First-principles data

formula	case	functional	remark	IR intensity per cell from the dynamic dipole normal to the surface [km/mol]
hydroxylated (101) face of α-cristobalite SiO2 with 4.9 OH nm⁻² present as single silanols	band of the Mg-O stretch of OH2 bonded to Mg (one mode per cell) at the reacting site before the step Mg-O-H* + Hf(NMe2)4 → Mg-O-Hf(NMe2)3* + HNMe2 (earlier: MgCp2 binds at O-H and loses Cp as CpH, then H2O replaces the grafted group's Cp with OH, releasing CpH), 1.6 nm² supercell	rev-vdW-DF2	not checked against measurements; other bonds also changed, which the equation doesn't show; less sure, as it couples to atoms that were held	24